Simulation summary

DD-r²SCAN run on m-hafnium dioxide, Nb substituting for Hf next to a H interstitial, net spin 0 μB at charge 0 and 1 μB at charge -1 (remark: such values missed their lab check) finished: vertical emission energy if radiative (electron capture at charge 0) = 0.99 eV, vertical photoionization energy (electron release from charge -1) = 2.89 eV
hybrid DFT (HSE06) run on ordered Hf0.5Zr0.5O2 (Pc), Au substituting for Hf, net spin 1 μB at charge -4 and 0 μB at charge -5, in a metastable form at charge -4 (remark: one charge is never the lowest (negative U); it has rearranged away from the named sites; an unsure charge correction; such energies were too low in their lab check) finished: vertical emission energy if radiative (electron capture at charge -4) = 0.85 eV, vertical photoionization energy (electron release from charge -5) = 2.99 eV
DFT (r2SCAN) run on elemental silicon, Ga on a lattice site next to In on a lattice site, net spin 1 μB at charge -1 and 0 μB at charge -2 (remark: the pair isn't bound at some charges; one charge would lose its carrier to a band; such energies were too low in their lab check) finished: vertical emission energy if radiative (hole capture at charge -2) = 0.73 eV
DFT (r2SCAN) run on monoclinic ZrO2 (P21/c), Ir on Zr's site, net spin 1 μB at charge 0 and 0 μB at charge -1 (remark: the host also self-traps holes; such energies were too low in their lab check) finished: vertical emission energy if radiative (hole capture at charge -1) = 1.26 eV, vertical photoionization energy (hole release from charge 0) = 2.78 eV
HISS run on beta-trisilicon tetranitride, Al substituting for Si next to the N vacancy, on the N site with 3 Si neighbours at a mean 1.74 Å, net spin 1 μB at charge -1 and 0 μB at charge -2 (remark: the pair isn't bound at some charges; such values missed their lab check) finished: vertical emission energy if radiative (electron capture at charge -1) = 1.14 eV, vertical photoionization energy (electron release from charge -2) = 3.08 eV, vertical emission energy if radiative (hole capture at charge -2) = 3.55 eV, vertical photoionization energy (hole release from charge -1) = 5.49 eV
DD-r²SCAN run on hexagonal lanthanum(III) oxide, Si substituting for La, net spin 0 μB at charge +1 and 1 μB at charge 0 (remark: one charge is never the lowest (negative U); depends on the cell's size; the host also self-traps holes; such values missed their lab check) finished: vertical emission energy if radiative (hole capture at charge 0) = 4.12 eV
HISS run on wurtzite GaN (P63mc), Al on Ga's site next to interstitial H, net spin 1 μB at charge 0 and 0 μB at charge -1 (remark: one charge is never the lowest (negative U); the pair isn't bound at some charges; such values missed their lab check) finished: vertical emission energy if radiative (electron capture at charge 0) = 0.51 eV, vertical photoionization energy (electron release from charge -1) = 2.89 eV, vertical emission energy if radiative (hole capture at charge -1) = 1.17 eV, vertical photoionization energy (hole release from charge 0) = 3.55 eV